Computed values

1. fluorine-on-oxygen substitutional defect in amorphous indium-gallium-zinc oxide (In:Ga:Zn molar ratio of 1:2:1), O site, original bond lengths 1.99 Å (Zn), 2.16 Å (In), 2.18 Å (Ga), 2.23 Å (In): HISS (remark: a learned potential made the glass; not checked against measurements; one site in one model) Fermi level, counted upwards from the conduction band minimum, at which the ion takes two electrons and parts into a neutral O vacancy and a distant ion (charge +1) 0.10 eV
2. one F atom replacing one O atom in amorphous In-Ga oxide (In:Ga atomic ratio 1:5), O site originally coordinated by three Ga atoms at 1.80, 1.85 and 1.95 Å: DD-PBE0 (remark: a learned potential made the glass; not checked against measurements; one site in one model) Fermi level, counted upwards from the conduction band minimum, at which the ion takes two electrons and parts into a neutral O vacancy and a distant ion (charge +1) -0.54 eV
3. Cl on O's site in amorphous In-Ga oxide (In:Ga = 1:1), at an O site originally bonded to Ga at 1.84 Å, Ga at 1.84 Å, In at 2.18 Å: HISS (remark: a learned potential made the glass; not checked against measurements; one site in one model) Fermi level, counted upwards from the conduction band minimum, at which the ion takes two electrons and parts into a neutral O vacancy and a distant ion (charge +1) 0.63 eV
4. substitutional F at the O site in amorphous In2O3, at an O site with original In–O bond lengths of 2.09, 2.14, 2.21 and 2.27 Å: r2SCAN (remark: a learned potential made the glass; not checked against measurements; one site in one model) Fermi level, counted upwards from the conduction band minimum, at which the ion takes two electrons and parts into a neutral O vacancy and a distant ion (charge +1) 1.02 eV
5. fluorine-on-oxygen substitutional defect in amorphous indium-gallium-zinc oxide (In:Ga:Zn molar ratio of 2:1:3), where the removed O had bonds to Ga (1.86 Å), Zn (1.99 and 2.07 Å) and In (2.24 Å): r2SCAN (remark: a learned potential made the glass; not checked against measurements; one site in one model) Fermi level, counted upwards from the conduction band minimum, at which the ion takes two electrons and parts into a neutral O vacancy and a distant ion (charge +1) 0.22 eV
6. chlorine-on-oxygen substitutional defect in amorphous indium-gallium-zinc oxide (In:Ga:Zn molar ratio of 2:3:1), average over sites: HISS (remark: a learned potential made the glass; not checked against measurements; the sites that gave a value needn't be typical) Fermi level, counted upwards from the conduction band minimum, at which the ion takes two electrons and parts into a neutral O vacancy and a distant ion (charge +1) -0.07 eV
7. one F atom replacing one O atom in amorphous Ga-Zn oxide (Ga:Zn atomic ratio 2:1), O site originally coordinated by three Ga atoms at 1.84, 1.86 and 1.89 Å: HSE06 (relaxed in HSE06) (remark: a learned potential made the glass; not checked against measurements; one site in one model; a lower form exists) Fermi level, counted upwards from the conduction band minimum, at which the ion takes two electrons and parts into a neutral O vacancy and a distant ion (charge +1) 0.19 eV
8. fluorine-on-oxygen substitutional defect in amorphous indium-gallium-zinc oxide (In:Ga:Zn molar ratio of 1:1:2), O site, originally CN = 3 with r(O–Ga) = 1.79, 1.85 Å and r(O–Zn) = 1.94 Å: HSE06 (relaxed in HSE06) (remark: a learned potential made the glass; not checked against measurements; one site in one model; it settled at another place or with other bonds) Fermi level, counted upwards from the conduction band minimum, at which the ion takes two electrons and parts into a neutral O vacancy and a distant ion (charge +1) 0.13 eV
9. one Cl atom replacing one O atom in amorphous Ga-Zn oxide (Ga:Zn atomic ratio 1:1), O site, originally CN = 3 with r(O–Ga) = 1.83, 1.88 Å and r(O–Zn) = 1.99 Å: DD-PBE0 (remark: a learned potential made the glass; not checked against measurements; one site in one model; includes a lasting rearrangement of the glass) Fermi level, counted upwards from the conduction band minimum, at which the ion takes two electrons and parts into a neutral O vacancy and a distant ion (charge +1) -0.07 eV
10. F on O's site in amorphous Ga2O3, at an O site originally bonded to Ga at 1.82 Å, Ga at 1.84 Å, Ga at 1.89 Å: HSE06 (remark: a learned potential made the glass; not checked against measurements; one site in one model) Fermi level, counted upwards from the conduction band minimum, at which the ion takes two electrons and parts into a neutral O vacancy and a distant ion (charge +1) -0.16 eV
11. F on O's site in amorphous In-Ga-Zn oxide (In:Ga:Zn = 1:3:2), at an O site originally bonded to Ga at 1.85 Å, In at 2.06 Å, In at 2.12 Å, Zn at 2.47 Å: DD-PBE0 (remark: a learned potential made the glass; not checked against measurements; one site in one model; it settled at another place or with other bonds) Fermi level, counted upwards from the conduction band minimum, at which the ion takes two electrons and parts into a neutral O vacancy and a distant ion (charge +1) -0.13 eV
12. one F atom replacing one O atom in amorphous Ga-Zn oxide (Ga:Zn atomic ratio 1:2), O site originally coordinated by Ga (1.87 Å) and three Zn (1.99, 2.20 and 2.21 Å): HISS (remark: a learned potential made the glass; not checked against measurements; one site in one model) Fermi level, counted upwards from the conduction band minimum, at which the ion takes two electrons and parts into a neutral O vacancy and a distant ion (charge +1) -0.30 eV
13. substitutional Cl at the O site in amorphous InGaZnO4, O site with Ga–O = 1.82 Å, Zn–O = 2.01 Å and In–O = 2.11 Å before defect formation: DD-PBE0 (remark: a learned potential made the glass; not checked against measurements; one site in one model) Fermi level, counted upwards from the conduction band minimum, at which the ion takes two electrons and parts into a neutral O vacancy and a distant ion (charge +1) -0.02 eV
14. chlorine-on-oxygen substitutional defect in amorphous indium-gallium-zinc oxide (In:Ga:Zn molar ratio of 1:3:6), average over sites: HSE06 (relaxed in HSE06) (remark: a learned potential made the glass; not checked against measurements; some of the neutral vacancies are shallow in r2SCAN, and may ionise in a larger cell) Fermi level, counted upwards from the conduction band minimum, at which the ion takes two electrons and parts into a neutral O vacancy and a distant ion (charge +1) 0.26 eV
15. fluorine-on-oxygen substitutional defect in amorphous indium-gallium-zinc oxide (In:Ga:Zn molar ratio of 2:1:1), O site originally coordinated by Zn (1.98 Å) and three In (2.07, 2.15 and 2.28 Å): HISS (remark: a learned potential made the glass; not checked against measurements; one site in one model) Fermi level, counted upwards from the conduction band minimum, at which the ion takes two electrons and parts into a neutral O vacancy and a distant ion (charge +1) 0.27 eV
16. one F atom replacing one O atom in amorphous In-Ga oxide (In:Ga atomic ratio 1:2), O site with Ga–O = 1.84 Å and In–O = 2.11, 2.19 Å before defect formation: HSE06 (remark: a learned potential made the glass; not checked against measurements; one site in one model) Fermi level, counted upwards from the conduction band minimum, at which the ion takes two electrons and parts into a neutral O vacancy and a distant ion (charge +1) 0.29 eV